{"formula": "InLiSe2", "sg": "P-4m2", "xc": "PBEsol+SOC", "m_h* (harmonic average over directions) [m₀]": 0.350}
{"formula": "C2SiVW2", "sg": "Cm", "xc": "SevenNet-l3i5 (machine-learned potential)", "lowest zone-center optical phonon frequency (negative if imaginary) [cm-1]": 118.7}
{"formula": "GaO3PSr3", "sg": "P63/mmc", "xc": "r2SCAN+D4", "cell volume per atom [Å³/atom]": 21.9}
{"formula": "Al2Ga2N3Sb", "sg": "Cmm2", "xc": "DFT (PBEsol)", "cell volume per atom [Å³/atom]": 14.5}
{"formula": "211 MAX phase AlCTa2", "case": "-3% equibiaxial strain in (11-20)", "xc": "PET-MAD-S 1.6 (machine-learned potential)", "remark": "without LO-TO splitting", "highest Γ-point phonon frequency [cm-1]": 669}
{"formula": "Cs3F4Tl", "sg": "R3m", "case": "-2% equibiaxial strain in (0001)", "xc": "DFT (r2SCAN)", "E_strain [meV/atom]": 2.196, "mean in-plane stress σ_∥ (positive = tensile) [GPa]": -0.679}
{"formula": "Ag2CaGe2", "sg": "I4/mmm", "case": "uniaxial strain ∥ [110]: -2%", "xc": "DFT (r2SCAN)", "lowest zone-center optical phonon frequency (negative if imaginary) [cm-1]": 63.96}
{"formula": "OsPdAs", "sg": "F-43m", "xc": "DFT (r2SCAN)", "calculated density [g/cm^3]": 12.91, "average nearest-neighbor distance ⟨d_NN⟩ [Å]": 2.494, "unit-cell edge length a [Å]": 5.760, "mean bond length between the Os site and its 4 nearest neighbours [Å]": 2.494}
{"formula": "AlCo4Si3", "sg": "Im-3m", "xc": "PET-OMat-S (machine-learned potential)", "heat of formation [eV/atom]": -0.49}
{"formula": "HgSc2Se2Te2", "sg": "C2", "xc": "hybrid DFT (HSE06)", "calculated lowest direct bandgap [eV]": 2.053}
{"formula": "C2WZr2", "sg": "R3m", "xc": "DFT (r2SCAN)", "calculated density [g/cm^3]": 9.291, "average nearest-neighbor distance ⟨d_NN⟩ [Å]": 2.230, "unit-cell edge length a [Å]": 3.233, "lattice constant c [Å]": 23.11, "mean first-shell distance ⟨R⟩ for the Zr site [Å]": 2.319}
{"formula": "Ca3Cu2P4Zn2", "sg": "P-3m1", "xc": "hybrid DFT (HSE06)", "calculated lowest direct bandgap [eV]": 1.085}